In$_2$AlSb$_3$ (Cm) | vdW-DF3-opt1 | volume 25.9 Å³ per atom
NbW2Mo9 (Immm) | DFT (r2SCAN) | volume 15.9 Å³ per atom